DFT results

Task: estimate the DFT-r2SCAN result for O vacancy with added H near the amorphous Al2O3/amorphous In3GaZn2O8 interface (d_int = 0.4 Å (in a-Al2O3, from interface #2)) (remark: one site in one model; one charge is only metastable; the passivant doesn't stay bonded at the defect; a nearby site is lower; a lower state of another sort isn't counted; includes a wider rearrangement of the stack; its depth differs with its charge; the same calculation in HSE06 missed its lab check).
Answer: transition level above valence band of amorphous In3GaZn2O8 (+3/+2) 2.16 eV and transition level above valence band of amorphous In3GaZn2O8 (+3/+1) 1.33 eV

Task: estimate the DFT-HSE06 result for Ag_i point defect near the interface of a-HfO2 on a-In3GaZn2O8 (0.5 Å into the amorphous In3GaZn2O8 from interface 2, bonded to 4 O at charge +3, bonded to 3 O + 1 Zn at charge +1) (remark: one site in one model; the glass itself may hold the carrier; includes a wider rearrangement of the stack; this method missed its lab check).
Answer: transition level above valence band of amorphous In3GaZn2O8 (+3/+2) 0.74 eV, transition level below conduction band of amorphous In3GaZn2O8 (+3/+2) 1.53 eV, transition level above valence band of amorphous HfO2 (+3/+2) 0.72 eV, transition level below conduction band of amorphous HfO2 (+3/+2) 4.84 eV, transition level above valence band of amorphous In3GaZn2O8 (+2/+1) 0.90 eV and transition level below conduction band of amorphous In3GaZn2O8 (+2/+1) 1.36 eV